Simulation summary

At the r2SCAN meta-GGA level, tetragonal CoIr$_4$Ga$_5$ (P4/mmm, tetragonal) shows an EFG tensor eigenvalue V$_{zz}$ for Co of 0.69 ×10²¹ V/m², an asymmetry parameter of the electric field gradient at Co of 0.00, a Co quadrupolar coupling constant C$_Q$ (absolute value) of 7.02 MHz and a maximum cobalt nuclear quadrupole resonance (NQR) frequency of 1.50 MHz.
According to r2SCAN meta-GGA, rhombohedral SrCa$_2$Pd$_6$PtB$_2$ (R-3m, rhombohedral) has a D(E$_F$) with spin-orbit interaction of 0.21 per eV per atom.
According to r2SCAN meta-GGA, orthorhombic VW$_5$Mo$_6$ (Immm, orthorhombic) has a V 3d PDOS at E$_F$ (states/eV/V atom) of 0.47, a W 5d PDOS at E$_F$ (states/eV/W atom) of 0.29 and a Mo 4d PDOS at E$_F$ (states/eV/Mo atom) of 0.44.
According to r2SCAN meta-GGA, monoclinic LaZnB$_5$O$_{10}$ (P2$_1$/c, monoclinic) has a G-modulus of 74.0 GPa, a Young's modulus E of 192 GPa, a Poisson coefficient of 0.30, a density ρ of 4.36 g/cm3, a K of 158 GPa and a universal elastic anisotropy index of 0.57.